Formula  Symmetry  System  Method  Remark  Electron effective mass m* [m₀]
HfSnS4  P3m1  shear strain of +0.75% between the [1-100] and [11-20] directions  r2SCAN+D3(BJ)  doubtful  0.56